Crystal  System  Theory  Remark  min. Al-C bond distance [Å]  Length of the longest aluminum–carbon bond [Å]  r(Al_ads–Ge_surf) [Å]  Height above the topmost non-hydrogen atom of the adsorbate-free surface [Å]
unpassivated germanium (100) in the p(2×2) tilted-dimer structure  Al atom (bonded to 3 C, and to Ge of the surface) of intact adsorbed AlEt3, at a coverage of 0.78/nm²  r²SCAN+rVV10  at best metastable, as a reacted form is lower  1.98  2.02  2.62  2.2